First-principles data

| Crystal | Symmetry | System | Method | Average DOS within approximately ±0.4 eV of the Fermi level [states/eV per atom] |
|---|---|---|---|---|
| Sc4InGeC2 | P-6m2 | neutral Ge interstitial, 32-atom cell | optB88-vdW | 0.355 |